low-density amorphous InGaZnO₄ (5.53 g/cm³), O atom (bonded to 1 In and 3 Zn; 3.48 Å from the defect) at an O vacancy holding two H (charge +2; as one H on metal and a hydroxyl; the missing O was bonded to 1 Ga and 2 Zn; nearest metals Ga at 2.1 Å, Zn at 2.2 Å, Zn at 2.5 Å, Zn at 3.3 Å and Ga at 3.9 Å) by HSE06 on r2SCAN geometries (remark: such values missed their lab check; a learned potential made the glass) -> ¹⁷O QCC (C_Q) 1.76 MHz